Q: What does SCAN give for a neutral Pb vacancy in La3PbC (Pm-3m) (40-atom cell, from the pure elements) (remark: doubtful: it includes the strain energy of another functional's geometry)?
A: The defect formation energy is 4.31 eV.

Q: What does PET-OMat-S (machine-learned potential) give for a neutral vacancy on the rubidium sublattice in Rb2RhF6 (rubidium rhodium fluoride) (P-3m1, #164) (27-atom cell, μ_i = μ_i(pure element))?
A: The defect formation energy is 4.79 eV.

Task: estimate the r²SCAN+SOC result for a neutral titanium antisite on the gold site in Ti3AuC (titanium gold carbide) (Cmcm, #63) (30-atom cell, μ_i = μ_i(pure element)) (remark: doubtful: it includes the strain energy of another functional's geometry).
Answer: defect formation energy 1.97 eV

Q: What does r²SCAN+SOC give for a neutral vacancy on the tantalum sublattice in Ti-Ta-Nb compound TiTaNb6 (Amm2, #38) (32-atom cell, μ_i = μ_i(pure element)) (remark: doubtful: it includes the strain energy of another functional's geometry)?
A: The defect formation energy is 2.53 eV.

Q: What does r²SCAN+SOC give for a neutral vacancy on the barium sublattice in BaAu2O2 (barium gold oxide) (I41/amd, #141) (30-atom cell, μ_i = μ_i(pure element))?
A: The defect formation energy is 6.08 eV.

Q: What does hybrid DFT (HSE06) give for a neutral C vacancy (next to 3 Nb and 3 V) in Nb3V2C2N3 (P3m1) (40-atom cell, from the pure elements) (remark: doubtful: it includes the strain energy of another functional's geometry)?
A: The defect formation energy is 1.24 eV.

Task: estimate the DFT (r2SCAN) result for a neutral vacancy on the tungsten sublattice (site 1 of 2) in W4MoSi10 (tungsten molybdenum silicide) (Immm, #71) (30-atom cell, μ_i = μ_i(pure element)).
Answer: defect formation energy 3.67 eV

Task: estimate the PET-MAD-S 1.6 (machine-learned potential) result for a neutral vacancy on the rhodium sublattice in RhPt2B (rhodium platinum boride) (Pmmn, #59) (32-atom cell, μ_i = μ_i(pure element)).
Answer: defect formation energy 0.94 eV

Task: estimate the DFT (r2SCAN) result for a neutral vacancy on the aluminum sublattice (next to 2 Al) in Y-Cu-Al compound Y3CuAl3 (P-1, #2) (28-atom cell, μ_i = μ_i(pure element)).
Answer: defect formation energy 2.05 eV

Q: What does optB88-vdW give for a neutral S vacancy (site 7 of 7) in Nb3MoS7Se (R3m) (36-atom cell, from the pure elements) (remark: doubtful: it includes the strain energy of another functional's geometry)?
A: The defect formation energy is 2.80 eV.

Task: estimate the PBEsol+D3(BJ) result for a neutral vacancy on the indium sublattice (site 3 of 4) in In4Al4P7As (Pm, #6) (32-atom cell, μ_i = μ_i(pure element)) (remark: doubtful: it includes the strain energy of another functional's geometry).
Answer: defect formation energy 3.85 eV

Q: What does hybrid DFT (HSE06) give for the neutral niobium self-interstitial in CaNb3O8 (calcium niobium oxide) (Cm, #8) (36-atom cell, μ_i = μ_i(pure element)) (remark: doubtful: it includes the strain energy of another functional's geometry)?
A: The defect formation energy is 2.10 eV.